antipolar orthorhombic (Pbca) ZrO2 with La on 12.5% of the cation sites and compensating vacancies on 3.12% of the O sites (stress-free, one quasi-random Zr28La4O62 cell) was studied in r2SCAN (remark: not checked against measurements; the polar phase is strongly distorted), where its E − E_Pca2_1 equals 3.4 meV per formula unit.
Within LAK with a full core hole on r2SCAN geometries, an O atom (neighbours In at 2.06 Å (which has 6 O), In at 2.07 Å (6 O), In at 2.10 Å (5 O)) in non-crystalline In–Ga–Zn oxide with [In]:[Ga]:[Zn] = 5:1:3 (melt-quench model no. 4, without defects, 1 eV smearing, energy calibration from the experimental ZnO peak position) (remark: not checked against measurements; a learned potential made the glass) is found to have an O K-edge XANES peak height (absolute cross section, peak 1 of 2) of 0.95 Mb and an O K-edge XAS intensity at the top of peak 2 of 2 (as a cross section) of 0.80 Mb.
a free-standing (11-20) film of 10 cation layers cut from wurtzite (P63mc) GaN (with 3 H2O taken up on each face per 29 Å² cell) was studied in one-shot HSE06 on r2SCAN+rVV10 orbitals and geometries (remark: this method missed its lab check; some molecules are loosely bound and turn easily; sensitive to the arrangement of H; the k-mesh can miss a band edge), where its ionisation potential from the bulk valence band maximum at the higher-vacuum-level face equals 6.42 eV and its IE from the bulk valence band edge (lower-E_vac face) equals 6.32 eV.
The reaction O-H* + Ru(PhEt)(Et-chd) → O-Ru(Et-chd)(PhEt·H)* (Ru(PhEt)(Et-chd) = (1-ethyl-1,4-cyclohexadiene)(ethylbenzene)ruthenium) on amorphous WO₃ surface bearing 4.1 OH groups per square nanometer, a model of the native oxide on W metal (in-plane cell area 1.46 nm²) was studied in r2SCAN+rVV10 (remark: this method missed its lab check on barriers; a lower path may exist; one patch of a glass that a learned potential made), where its apparent barrier (transition state vs. separated reactants) equals -0.48 eV and its largest Ea from a path minimum equals 1.13 eV.